Computed values

* NbSi2C3 in I-4m2, -3% uniaxial strain along [001]: LAK density of states within about 0.2 eV of the Fermi level 0.417 states/eV per atom
* AgVP$_{2}$ in R$\bar{3}$m: TPSS mean Fermi velocity 3.231 10⁵ m/s
* Zn$_{6}$SSe$_{5}$ in P3m1: PBEsol (remark: doubtful: it includes the strain energy of another functional's geometry) formation energy -0.7 eV/atom
* ordered BaHf$_{0.5}$Ti$_{0.5}$Se$_{3}$ in Pmm2: PET-MAD-S 1.6 (machine-learned potential) formation energy -1.8 eV/atom
* TiMo in Pmm2: PBE formation energy -0.1 eV/atom
* zinc-blende TiC in F$\bar{4}$3m: rSCAN (remark: doubtful: it includes the strain energy of another functional's geometry) energy relative to the rocksalt structure 688.2 meV/atom
* Sr$_{2}$TiSnO$_{6}$ in P4/mmm: PBEsol (remark: doubtful) electron effective mass 1.76 m_e
* In$_{3}$P$_{2}$As in I$\bar{4}$m2, biaxial ε$_{∥}$ = +1.6%, (100) plane: r2SCAN hole mass (harmonic mean over directions) 0.096 m_e, energy relative to the unstrained cell 5.359 meV/atom, mean in-plane stress, positive in tension 1.986 GPa
* Pt$_{3}$PdGeSi$_{3}$ in Pm, biaxial ε$_{∥}$ = +3%, (010) plane: PBEsol volume 15 Å³/atom
* GeGa2Te4 in I-4m2: PBE density of states within about 0.2 eV of the Fermi level 0.621 states/eV per atom
* AuSn$_{4}$ in Ccce, uniaxial [001] strain of +1.2%: PBEsol density of states within about 0.2 eV of the Fermi level 0.424 states/eV per atom
* Bi$_{2}$TeI in R$\bar{3}$m, +1.5% biaxial strain in (0001), no Poisson relaxation: PBE+D3(BJ) energy relative to the unstrained cell 3.516 meV/atom, mean in-plane stress, positive in tension 0.995 GPa
* Na$_{2}$Mg$_{2}$CS in P4mm, biaxial ε$_{∥}$ = +0.75%, (001) plane: PW91 electron effective mass 0.18 m_e
* ordered GaSe$_{0.75}$S$_{0.25}$, two-dimensional crystal, -0.5% equibiaxial in-plane strain: PBEsol electron effective mass 0.22 m_e
* WGeSi in Cm, uniaxial [010] strain of -4.5%: LDA density of states within about 0.4 eV of the Fermi level 0.228 states/eV per atom
* HfZrO4 in Pc, -1.5% biaxial strain in the (001) plane: PET-OMat-S+D3(BJ) (machine-learned potential) volume 11 Å³/atom
* GeBiInTe4, sheet, +0.5% biaxial strain in its plane: GLLB-SC (remark: doubtful) hole mass (harmonic mean over directions) 0.381 m_e
* BaMn$_{2}$SnO$_{6}$ in P4/mmm: r2SCAN magnetic moment 0.6 μB/atom
* ScBi$_{2}$AlO$_{6}$ in R$\bar{3}$: PBEsol elastic constant C13 54.18 GPa, elastic constant C33 222.1 GPa, elastic constant C44 66.55 GPa, Poisson's ratio (Hill average) 0.245, longitudinal speed of sound in a polycrystal 5.355 km/s, transverse speed of sound in a polycrystal 3.111 km/s
* KRbMn$_{2}$O$_{3}$ in R$\bar{3}$m, under 3 GPa: HSE06 magnetic moment 1.4 μB/atom
* Ga$_{2}$Al$_{3}$N$_{4}$As in Imm2: PBEsol density of states within about 0.2 eV of the Fermi level 0.127 states/eV per atom
* ordered Sn$_{0.0625}$Ge$_{0.0625}$Si$_{0.875}$ in P$\bar{4}$2m: GFN1-xTB (tight binding) elastic constant C44 51.37 GPa
* ZrTa2N3 in I4/mmm: PBE density 12.26 g/cm³, mean distance to the nearest neighbour 2.204 Å, lattice constant a 3.163 Å, lattice constant c 13.40 Å, mean distance from the Ta site to its 6 nearest neighbours 2.231 Å
* delafossite-type CuTaN$_{2}$, -3% axial strain along [1$\bar{1}$00] at fixed cross-section: r2SCAN hole mass (harmonic mean over directions) 0.340 m_e, energy relative to the unstrained cell 14.61 meV/atom, uniaxial stress, positive in tension -12.46 GPa